First-principles data

reaction of IrF* with H* forming Ir* and HF* on Ir(100) / RPBE//rev-vdW-DF2 (remark: this method puts whole depositions too far uphill) / reaction energy (each species adsorbed separately): 1.36 eV